formula & expt. & method & remark & result \\
\hline
AlGaN (Al content 75%)/AlGaN (Al content 37.5%) on AlN(0001) & - & HSE06 + spin-orbit coupling & this method failed a lab check: barrier for holes & hole barrier from the first layer into the second -0.397 eV \\
Y$_{0.5}$Bi$_{0.5}$LuO$_{3}$/PbZr$_{0.75}$Ti$_{0.25}$O$_{3}$ on CaZrO$_{3}$(001) & - & a dielectric-dependent hybrid + spin-orbit coupling & - & hole barrier from the first layer into the second 0.696 eV; calculated first layer's gap 4.02 eV; calculated second layer's gap 2.98 eV \\
ZnSe/Ge on GaAs$_{0.6875}$P$_{0.3125}$(110) & the interface of Ge with ZnSe: valence band offset = 1.53 eV (Ge's edge is the higher, film, (110) face, Ge grown epitaxially on ZnSe) & HSE06 + spin-orbit coupling & - & hole barrier from the first layer into the second -1.58 eV; calculated first layer's gap 2.34 eV; calculated second layer's gap 0.628 eV \\
Cd0.125Zn0.875O/ZnO on Cd0.125Zn0.875O(10−10) & - & HSE06 + spin-orbit coupling & this method failed a lab check: barrier for holes & hole barrier from the first layer into the second 0.0126 eV \\
β-(Al0.625Ga0.375)2O3/β-AlGaO3 on β-(Al0.625Ga0.375)2O3(−201) & - & a dielectric-dependent hybrid + spin-orbit coupling & this method failed a lab check: barrier for holes & hole barrier from the first layer into the second -0.0986 eV \\
GaAs/In$_{0.4375}$Al$_{0.4375}$Ga$_{0.125}$As$_{0.0625}$P$_{0.9375}$ on GaAs(001) & - & HSE06 + spin-orbit coupling & - & hole barrier from the first layer into the second 0.692 eV; calculated first layer's gap 1.30 eV \\
LaGaO$_{3}$/LaAl$_{0.75}$Y$_{0.25}$O$_{3}$ on NdGaO$_{3}$(001) & - & a dielectric-dependent hybrid + spin-orbit coupling & - & hole barrier from the first layer into the second -0.142 eV; calculated first layer's gap 5.95 eV; calculated second layer's gap 6.23 eV \\
Sr$_{0.5}$Ca$_{0.5}$Zr$_{0.75}$Sn$_{0.25}$O$_{3}$/Ba$_{0.5}$Sr$_{0.5}$HfO$_{3}$ on SrHf$_{0.75}$Ti$_{0.25}$O$_{3}$(001) & - & a dielectric-dependent hybrid + spin-orbit coupling & - & hole barrier from the first layer into the second -0.124 eV; calculated first layer's gap 6.43 eV; calculated second layer's gap 6.00 eV \\